Calculated properties

Within WC, rhombohedral MnGe4SSe4 (space group R3m) (remark: not the ground state) is found to have a net magnetization of 0.50 Bohr magnetons per atom. cubic Ni3Zn (space group Pm-3m) was studied in r²SCAN+rVV10, where its net magnetization equals 0.36 Bohr magnetons per atom. tetragonal FePt2Ni (space group P4/mmm) ((001) in-plane biaxial strain of +1%) was studied in PBEsol, where its net magnetization equals 1.18 Bohr magnetons per atom. MnFe3Au2C2 (space group Pm) was studied in LDA, where its net magnetization equals 0.94 Bohr magnetons per atom. Within HSE03, TiAg3 (space group P63/mmc) (+1% biaxial strain in the (0001) plane) is found to have a net magnetization of 0.51 Bohr magnetons per atom. Within r2SCAN, hexagonal Fe3Ni3Sb2As (space group P-6) (remark: not the ground state) is found to have a net magnetization of 0.90 Bohr magnetons per atom. Within PBEsol+SOC, TaCo3 (space group Fmmm) is found to have a net magnetization of 0.57 Bohr magnetons per atom. tetragonal PrTeF (space group P4/nmm) was studied in WC, where its net magnetization equals 0.67 Bohr magnetons per atom. Within PBE0, cubic MnZrF6 (space group Fm-3m) ((001) in-plane biaxial strain of -0.5%) is found to have a net magnetization of 0.62 Bohr magnetons per atom. tetragonal Hf8CoRhZn2 (space group I4/mmm) was studied in PBEsol+SOC, where its net magnetization equals 0.04 Bohr magnetons per atom. tetragonal FeCo4Al3 (space group P4/mmm) was studied in PBEsol+SOC, where its net magnetization equals 0.64 Bohr magnetons per atom. Tl2VF6 (space group Fm-3m) (+1.6% uniaxial strain along [111], other dimensions held) was studied in r2SCAN, where its net magnetization equals 0.11 Bohr magnetons per atom.